Simulation summary

Formula & Space group & Case & Theory & Remark & Result \\
\hline
Co$_4$GeSi$_3$ & R3, #146 & +2% uniaxial strain along [11-20] & r2SCAN & - & E$_{strain}$ 3.933 meV atom⁻¹; uniaxial stress (tension positive) 5.740 GPa \\
Pb$_2$ZrSnO$_6$ & Pmm2, #25 & +0.75% uniaxial strain along [100] & SevenNet-0 (machine-learned potential) & - & E$_{strain}$ 0.488 meV atom⁻¹; uniaxial stress (tension positive) 1.408 GPa \\
In2GaAlN4 & Pm & +3% biaxial strain in the (010) plane & MACE-MPA-0 (machine-learned potential) & - & E$_{strain}$ 20.64 meV atom⁻¹; avg. in-plane stress (+ = tension) 8.121 GPa \\
B$_3$PAs$_2$ & Imm2, #44 & +2.4% biaxial strain in the (100) plane & PBEsol+D3(BJ) & - & E$_{strain}$ 17.04 meV atom⁻¹; avg. in-plane stress (+ = tension) 8.788 GPa \\
ScGaAl2N4 & P-42m & +1.5% shear strain between [001] and [100] & PBEsol & - & E$_{strain}$ 0.892 meV atom⁻¹; shear stress τ 1.647 GPa \\
Cu3Al & Pmmn & -2% biaxial strain in the (001) plane & PET-OMat-S (machine-learned potential) & - & E$_{strain}$ 7.053 meV atom⁻¹; avg. in-plane stress (+ = tension) -4.951 GPa \\
FeSi-type ruthenium monosilicide & - & +3.6% biaxial strain in the (001) plane, other dimensions held & LDA & - & E$_{strain}$ 47.50 meV atom⁻¹; avg. in-plane stress (+ = tension) 15.06 GPa \\
KMnP & P4/nmm, #129 & +3% biaxial strain in the (001) plane, other dimensions held & PET-OMat-S (machine-learned potential) & not the ground state & E$_{strain}$ 5.731 meV atom⁻¹; avg. in-plane stress (+ = tension) 1.127 GPa \\
BC8 silicon & - & +1% biaxial strain in the (001) plane & PBE & - & E$_{strain}$ 2.196 meV atom⁻¹; avg. in-plane stress (+ = tension) 1.871 GPa \\
CdHgSe2 & P3m1 & -4.5% biaxial strain in the (11-20) plane & PBEsol & - & E$_{strain}$ 20.85 meV atom⁻¹; avg. in-plane stress (+ = tension) -2.159 GPa \\
Ga$_2$Al$_2$Sb$_3$P & P3m1, #156 & -3% biaxial strain in the (0001) plane & PBE & doubtful: it includes the strain energy of another functional's geometry & E$_{strain}$ 36.87 meV atom⁻¹ \\
Sc4InAlN6 & C2/m & -2% uniaxial strain along [001] & PBE & - & E$_{strain}$ 5.149 meV atom⁻¹; uniaxial stress (tension positive) -7.414 GPa \\
Ag$_2$GaAlO$_4$ & P$\bar{6}$m2, #187 & +1.6% biaxial strain in the (10-10) plane, other dimensions held & PBE & - & E$_{strain}$ 6.664 meV atom⁻¹; avg. in-plane stress (+ = tension) 5.690 GPa \\
B$_4$P$_2$AsSb & Pmm2, #25 & +2% uniaxial strain along [001], other dimensions held & MACE-MPA-0 (machine-learned potential) & - & E$_{strain}$ 3.908 meV atom⁻¹; uniaxial stress (tension positive) 4.468 GPa \\
ZrPtS$_4$ & P2/m, #10 & +2.25% shear strain between [010] and [001] & PBE+D3(BJ) & - & E$_{strain}$ 1.120 meV atom⁻¹; shear stress τ 0.811 GPa \\
silver sulfide (Ag$_2$S) & Cmcm, #63 & -2.4% biaxial strain in the (001) plane, other dimensions held & PW91 & doubtful: it relaxed to a cell whose proportions differ from the given one's by over 8% & E$_{strain}$ 9.819 meV atom⁻¹; avg. in-plane stress (+ = tension) -3.066 GPa \\